Computed values

Compound  Case  Theory  Remark  Zn 2p3/2 XPS shift due to final-state effects, measured from the substrate's own peak [eV]
(0001) face of wurtzite-structure ZnO after hydroxylation, carrying 5.6 OH bridges per nm²  surface Zn atom (bonded to 4 O; 1.2 Å below the adsorbate-free surface's top heavy atom; one of 4 alike) beside reacted SiH2Cl2 (split into ClH2Si (on O) and Cl (on Zn)), coverage 0.92 × 10¹⁴ cm⁻²  r2SCAN ΔSCF on r2SCAN+rVV10 geometries  its lab check passed, but had no case like this; the slab has an unscreened polarization field; other products may be lower  0.20